When monoclinic C3H6CrN2O6 [#11] is calculated with rVV10 (remark: without LO-TO splitting), the highest Γ-point phonon frequency is 3486 cm⁻¹. When orthorhombic Co7Ni5 [#25] is calculated with EAM (force field) (remark: without LO-TO splitting), the highest Γ-point phonon frequency is 318 cm⁻¹. When rhombohedral Al6TeO12 [#148] is calculated with MACE-MPA-0 (machine-learned potential) (remark: without LO-TO splitting), the highest Γ-point phonon frequency is 757 cm⁻¹. We ran rVV10 on monoclinic C2H9N11O8 [#15] (at 1.5 GPa) (remark: without LO-TO splitting) and found that its highest Γ-point phonon frequency is 3493 cm⁻¹. We ran PET-OMat-S (machine-learned potential) on HfVNi4 [Pmmn] (remark: without LO-TO splitting) and found that its highest Γ-point phonon frequency is 281 cm⁻¹. When orthorhombic VSi2C3 [#36] is calculated with PET-OMat-S (machine-learned potential) (remark: without LO-TO splitting), the highest Γ-point phonon frequency is 841 cm⁻¹. When trigonal SrRuTeO6 [#149] is calculated with PBEsol (remark: without LO-TO splitting), the highest Γ-point phonon frequency is 659 cm⁻¹. When cubic Mg2SiSe4 [#227] is calculated with r²SCAN (remark: without LO-TO splitting), the highest Γ-point phonon frequency is 398 cm⁻¹. We ran PBEsol on orthorhombic MnCu2B4 [#71] (remark: without LO-TO splitting) and found that its highest Γ-point phonon frequency is 941 cm⁻¹. When BeZn3S2Se2 [R3m] is calculated with PBEsol (remark: without LO-TO splitting), the highest Γ-point phonon frequency is 582 cm⁻¹. When tetragonal Sc3AuIn2 [#123] is calculated with PBEsol (remark: without LO-TO splitting), the highest Γ-point phonon frequency is 219 cm⁻¹. We ran PET-OMat-S (machine-learned potential) on orthorhombic Ca3NbN3 [#63] (remark: without LO-TO splitting) and found that its highest Γ-point phonon frequency is 747 cm⁻¹. We ran PBEsol on monoclinic TlSbF4 [#5] (remark: without LO-TO splitting) and found that its highest Γ-point phonon frequency is 475 cm⁻¹. When orthorhombic Ti4ZnCd [#59] is calculated with HSE06 (remark: without LO-TO splitting), the highest Γ-point phonon frequency is 314 cm⁻¹. We ran PBEsol on cubic Ti6Tl2O [#225] (remark: without LO-TO splitting) and found that its highest Γ-point phonon frequency is 424 cm⁻¹. When Fe6CdSi [R-3m] is calculated with PET-OMat-S (machine-learned potential) (remark: without LO-TO splitting), the highest Γ-point phonon frequency is 375 cm⁻¹.